Computed values

Compound & Symmetry & Functional & Bulk modulus B [GPa] \\
\hline
LiRhIn2 & Fm-3m & PET-OMAD-S (machine-learned potential) & 98 \\